ZrSSe in P3m1 was studied in optB88-vdW, where its bulk modulus B equals 37 GPa.
GeSi₅N₈ in Pm (+1.5% uniaxial strain along [010]) was studied in PBE0@PBE, where its theoretical direct gap Eg,dir equals 6.227 eV.
Ga₃AlO₆ in R3 was studied in DFT (PBE), where its cell volume per atom equals 9.8 Å^3/atom.
Pt₄GeSi₃ in Pm (-0.5% uniaxial strain along [010]) was studied in DFT (PBEsol), where its maximum distance from Ge to its first-shell neighbors equals 2.904 Å and its mean lateral strain ε_lat equals 0.194 %.
Within DFT (PBEsol), KSn₃P₃ in Pnma (-2.4% uniaxial strain along [010]) is found to have a theoretical band gap Eg of 1.23 eV.
WMoN2 in Pmc21 was studied in optB86b-vdW, where its density of electronic states g(E) within roughly 0.2 eV on either side of the Fermi level equals 0.418 states/eV per atom.
In₂GaAlSb₄ in Pmm2 was studied in PBEsol+D3, where its formation energy equals -0.08 eV/atom.
Within GFN1-xTB (tight binding), 4H-germanium (+1.5% biaxial strain in the (0001) plane) is found to have a strain energy Es of 4.594 meV per atom and a mean biaxial stress (tension positive) of 1.938 GPa.
In4TeSe2S in R3m (-2.25% biaxial strain in the (0001) plane) was studied in MACE-MPA-0+D3(BJ) (machine-learned potential), where its strain energy Es equals 7.191 meV per atom and its mean biaxial stress (tension positive) equals -1.771 GPa.
Within DFT (PBEsol), HfTi2O6 in P-3m1 is found to have a theoretical band gap Eg of 1.51 eV.
Within PBE+U, Mg₂CdZnO₄ in P3m1 (at 6 GPa) is found to have a theoretical band gap Eg of 1.05 eV.
Mo₂STe₃ in P3̄m1 (-1.5% biaxial strain in the (0001) plane) was studied in rev-vdW-DF2, where its cell volume per atom equals 22.8 Å^3/atom.